Calculated properties

1. AgCu₂Al (F4̄3m): r2SCAN density of states within about 0.2 eV of the Fermi level 0.253 states/eV per atom, mean Fermi velocity 13.01 10⁵ m/s
2. L10 NiCu, +4.5% (100) biaxial strain, out-of-plane dimension fixed: PBE (remark: doubtful) density of states within about 0.2 eV of the Fermi level 1.309 states/eV per atom, mean in-plane stress, positive in tension 14.06 GPa
3. RuCuAl₄ (Cmmm): LDA density of states within about 0.2 eV of the Fermi level 0.316 states/eV per atom
4. CuCoNi₂ (F4̄3m): LDA density of states within about 0.2 eV of the Fermi level 1.249 states/eV per atom, mean Fermi velocity 1.694 10⁵ m/s, spin polarisation near the Fermi level -70.93 %, largest spin moment on one atom 1.617 μB
5. MoReSe₄ (P6̄m2): LDA density of states within about 0.2 eV of the Fermi level 0.621 states/eV per atom, largest spin moment on one atom 0.000 μB
6. ZrSnSe4, sheet: PW91 density of states within about 0.2 eV of the Fermi level 0.197 states/eV per atom
7. LaSbTi₂O₆ (R3): PBEsol (remark: doubtful) density of states within about 0.2 eV of the Fermi level 0.424 states/eV per atom, largest spin moment on one atom 0.000 μB
8. Ni₃Cu₃Sb₂ (Pmm2): LDA density of states within about 0.2 eV of the Fermi level 0.519 states/eV per atom
9. Fe₃Co₂Mn (P3̄m1): PBE density of states within about 0.2 eV of the Fermi level 0.914 states/eV per atom, spin polarisation near the Fermi level 30.72 %, largest spin moment on one atom 2.637 μB
10. hcp zinc, under 8 GPa pressure: PBE+D3(BJ) density of states within about 0.2 eV of the Fermi level 0.170 states/eV per atom, mean Fermi velocity 14.80 10⁵ m/s
11. AuAg (Pm-3m): WC density of states within about 0.2 eV of the Fermi level 0.288 states/eV per atom, energy relative to the CuPt type structure 19.37 meV/atom
12. Cu₃Se₂ (P4̄2₁m): AM05 density of states within about 0.2 eV of the Fermi level 0.816 states/eV per atom
13. Pt₂Ni₂GeSi₃ (Pm), uniaxial [100] strain of +1.5%, laterally clamped: PBE density of states within about 0.2 eV of the Fermi level 0.266 states/eV per atom, energy relative to the unstrained cell 2.425 meV/atom, uniaxial stress, positive in tension 3.758 GPa
14. La₂Ag₄PbGa (R3̄m): LDA density of states within about 0.2 eV of the Fermi level 0.302 states/eV per atom
15. Cd₃PSb (Pmm2), +0.5% (001) biaxial strain: PBEsol density of states within about 0.2 eV of the Fermi level 0.186 states/eV per atom, energy relative to the unstrained cell 0.190 meV/atom, mean in-plane stress, positive in tension 0.354 GPa
16. Ag₃Cu₃Sn₂ (Pmm2), -1.5% (001) biaxial strain, out-of-plane dimension fixed: revTPSS density of states within about 0.2 eV of the Fermi level 0.260 states/eV per atom
17. AgCu2Sb (F-43m): LDA density of states within about 0.2 eV of the Fermi level 0.327 states/eV per atom, mean Fermi velocity 6.352 10⁵ m/s
18. B2 nickel monoaluminide (Pm3̄m), [110] axis strained uniaxially by +1%: PBE density of states within about 0.2 eV of the Fermi level 0.429 states/eV per atom, mean Fermi velocity 6.871 10⁵ m/s, energy relative to the unstrained cell 0.835 meV/atom, uniaxial stress, positive in tension 2.283 GPa
19. SrCaHfBiO6 (F-43m): PBEsol density of states within about 0.2 eV of the Fermi level 0.217 states/eV per atom
20. TiVSi₂ (Pmmm): PBE density of states within about 0.2 eV of the Fermi level 0.726 states/eV per atom, mean Fermi velocity 3.741 10⁵ m/s
21. PdTe2 (P-3m1): vdW-DF2 density of states within about 0.2 eV of the Fermi level 0.594 states/eV per atom, mean Fermi velocity 5.385 10⁵ m/s
22. NbOS (Pmn2₁): PBEsol density of states within about 0.2 eV of the Fermi level 0.501 states/eV per atom
23. BaAs₂ (P6/mmm): TPSS density of states within about 0.2 eV of the Fermi level 0.480 states/eV per atom
24. Li₂LuIn (Fm3̄m): PBE density of states within about 0.2 eV of the Fermi level 0.223 states/eV per atom, mean Fermi velocity 3.997 10⁵ m/s
25. Be₂YNbSi₂ (P3̄m1), +2% (0001) biaxial strain: PBE density of states within about 0.2 eV of the Fermi level 0.224 states/eV per atom, energy relative to the unstrained cell 10.26 meV/atom, mean in-plane stress, positive in tension 5.368 GPa
26. EuSnN₂ (P3m1), +1.6% (0001) biaxial strain, out-of-plane dimension fixed: PBE (remark: doubtful: the average over energy may be far from the value at the Fermi level itself, and can even change the other way) density of states within about 0.2 eV of the Fermi level 1.137 states/eV per atom
27. ZrVN2 (R-3m): rSCAN density of states within about 0.2 eV of the Fermi level 0.485 states/eV per atom, mean Fermi velocity 4.306 10⁵ m/s
28. TaSnTe₄, freestanding sheet, strained +1% along both in-plane axes: RPBE+SOC (remark: doubtful) density of states within about 0.2 eV of the Fermi level 0.305 states/eV per atom
29. Cr2PSb (P-6m2): r²SCAN+rVV10 (remark: not the ground state) density of states within about 0.2 eV of the Fermi level 0.395 states/eV per atom, mean Fermi velocity 4.835 10⁵ m/s, spin polarisation near the Fermi level 16.03 %, largest spin moment on one atom 3.154 μB
30. SnSi2 (I4/mmm): LDA density of states within about 0.2 eV of the Fermi level 0.458 states/eV per atom
31. Ti2N (P42/mnm), on the lattice of Zr2N: r²SCAN+rVV10 density of states within about 0.2 eV of the Fermi level 0.608 states/eV per atom
32. YPb₃ (Pm3̄m): PBE (remark: doubtful) density of states within about 0.2 eV of the Fermi level 0.536 states/eV per atom, mean Fermi velocity 6.085 10⁵ m/s